Computed values

Crystal & Space group & Case & Method & Calculated electronic band gap [eV] \\
\hline
trigonal BaSnCO & P3m1 & on the lattice of PbSnCO & HSE06 hybrid DFT & 1.53 \\